Crystal & System & Functional & Remark & ⁶⁷Zn quadrupole coupling C_Q (eQV_zz/h) [MHz] & η (EFG) \\
\hline
amorphous InGaZnO4 of low density (5.53 g/cm³) & Zn atom (with a share of the trapped electrons; neighbours O at 1.94, 1.99 and 1.99 Å; nearest metal Ga at 2.55 Å; 1.75 Å from the defect) at an O vacancy (charge 0; the missing O was bonded to 1 In, 1 Ga and 2 Zn; nearest metals Ga at 1.6 Å, Zn at 1.8 Å, In at 2.2 Å, Zn at 2.6 Å and Ga at 3.5 Å) & r2SCAN meta-GGA & such values missed their lab check; a learned potential made the glass & 7.3 & 0.76 \\